Simulation summary

Formula & System & Method & Remark & σ_peak (O K-edge absorption, 1st of 2 peaks) [Mb] & O K-edge absorption cross section at the 2nd of 2 peaks [Mb] \\
\hline
a-InGaZnO (In:Ga:Zn = 3:2:1) & O atom (neighbours Ga at 1.90 Å (which has 4 O), In at 2.28 Å (5 O), In at 2.34 Å (6 O), In at 2.35 Å (5 O); 2.48 Å from the defect) at an O vacancy (charge 0; the missing O was bonded to 4 In; nearest metals In at 1.7 Å, In at 2.1 Å, In at 2.1 Å, In at 2.3 Å and Ga at 3.3 Å), spectral broadening 1 eV, measured ZnO peak used as the energy calibration standard & r²SCAN with half a core hole & not checked against measurements; a learned potential made the glass & 0.89 & 1.25 \\